DFT results

[r2SCAN] low-density a-InGaZnO4 (ρ = 4.75 g/cm³), O atom (bonded to 1 Ga and 3 Zn; to 1 Ga and 2 Zn without the defect; 3.57 Å from the defect) at an O vacancy holding one H (charge +1; as H on metal; the missing O was bonded to 2 Ga and 1 Zn; nearest metals Zn at 2.0 Å, Ga at 2.5 Å, Ga at 3.3 Å, In at 3.6 Å and In at 3.7 Å) (remark: such values missed their lab check; a learned potential made the glass; includes a lasting rearrangement of the glass; the sign means little, as η is near 1): oxygen-17 quadrupolar coupling C_Q = 3.73 MHz, η_Q = 0.98